RPBE ΔSCF on r²SCAN+rVV10 geometries predicts that a C atom (bonded to 2 H, N and C; C-N 1.47 Å, C-C 1.52 Å) of intact adsorbed Hf(NEtMe)4 on Ru(0001)-(2×2) with 0.25 ML of O in hcp sites (coverage 0.57 per nm²) (remark: not checked against measurements) has a core-level C 1s binding-energy shift (relative to C bonded to 2 H, N and C in gaseous Hf(NEtMe)4, after adding the adsorbate-free surface's work function) of -0.29 eV.
r²SCAN ΔSCF on r²SCAN+rVV10 geometries predicts that a C atom (in C5H8N2; bonded to 3 H and N; one of 2 alike) of reacted 1,3-dimethylimidazol-2-ylidene (turned into C5H8N2O (with O from the slab, with no bond to the surface)) on clean Cu2O(111) surface (coverage 0.81 per nm²) (remark: not checked against measurements; another termination may be more stable; the surface is metastable, as it has a lower form; includes a rearrangement of the slab; other products may be lower) has a core-level C 1s binding-energy shift (relative to C bonded to 3 H and N in gaseous IMe) of -0.01 eV, an initial-state part of the C 1s shift (relative to C bonded to 3 H and N in gaseous IMe) of 1.48 eV and a final-state (screening) part of the C 1s shift (relative to C bonded to 3 H and N in gaseous IMe) of -1.49 eV.
HSE06 ΔSCF on r²SCAN+rVV10 geometries gives a C atom (in a molecule with no bond to the surface; bonded to 3 H and N; one of 3 alike) of intact adsorbed AlH3(NMe3) on hydroxylated α-cristobalite SiO2(101) (single silanols, 4.9 OH/nm²) (coverage 0.61 per nm²) (remark: not checked against measurements) a core-level C 1s binding-energy shift (relative to C bonded to 3 H and N in gaseous AlH3(NMe3)) of -0.02 eV.
PBEsol ΔSCF on r²SCAN+rVV10 geometries predicts that a C atom (bonded to 3 H and C; one of 2 alike) of intact adsorbed Ru(EtCp)2 on clean m-HfO2(-111) (coverage 0.76 per nm²) (remark: not checked against measurements) has a core-level C 1s binding-energy shift (relative to C bonded to 3 H and C in gaseous Ru(EtCp)2) of -0.01 eV.
PBEsol ΔSCF on r²SCAN+rVV10 geometries predicts that a C atom (bonded to 3 H and N; one of 8 alike) of intact adsorbed Zr(NMe2)4 on adsorbate-free W(110) (coverage 0.88 per nm²) (remark: not checked against measurements; at best metastable, as a reacted form is lower) has a core-level C 1s binding-energy shift (relative to C bonded to 3 H and N in gaseous Zr(NMe2)4, a mean over 8 such atoms, after adding the adsorbate-free surface's work function) of -0.49 eV.
r²SCAN ΔSCF on HSE06 geometries gives a C atom (bonded to 1 H at 1.09 Å and 3 Si at 1.86 to 1.87 Å; bonded to the added H; 0.7 Å into the 4H-SiC from the interface) at a Si vacancy with added 2 H (charge 0; 2.1 Å into the 4H-SiC from the interface) in a stack of SiO2 on (11-20) 4H-SiC (remark: atoms' shifts narrowly missed their lab check; one small model of the interface) a C 1s chemical shift relative to the same atom in the absence of the defect of 0.11 eV.
r²SCAN ΔSCF on r²SCAN+rVV10 geometries predicts that a C atom (bonded to 3 H and N; one of 6 alike) of intact adsorbed ZrCp(NMe2)3 on adsorbate-free Ge(100) with buckled Ge-Ge dimers in a p(2×2) arrangement (coverage 0.78 per nm²) (remark: not checked against measurements) has a XPS chemical shift of C 1s relative to carbon bonded to 3 H and N in gaseous cyclopentadienyl tris(dimethylamino)zirconium of 0.01 eV, an initial-state part of the C 1s shift (relative to C bonded to 3 H and N in gaseous ZrCp(NMe2)3) of 1.99 eV and a core-hole screening (final-state) term of the C 1s binding energy shift w.r.t. C with 3 H and one N neighbors in gas-phase CpZr(NMe2)3 of -1.98 eV.
HSE06 ΔSCF on r²SCAN+rVV10 geometries predicts that a C atom (bonded to H and 2 C; C-C 1.39 Å) of intact adsorbed pyridine on clean GaN(10-10) surface (coverage 1.01 per nm²) (remark: not checked against measurements; less sure, as electrons probably drifted into a level that the hole pulls down) has a core-level C 1s binding-energy shift (relative to C bonded to H and 2 C in gaseous pyridine, 1.39 and 1.39 Å from its heavy neighbours) of 0.26 eV.